| crystal | symmetry | system | method | calculated bandgap [eV] |
|---|---|---|---|---|
| Hf₃ZrTi₂N₆ | P4/mmm, #123 | - | r2SCAN meta-GGA | 0.00 |
| CN₂OS₂ | P2₁2₁2₁, #19 | at 4 gigapascals | DD-r²SCANH | 4.00 |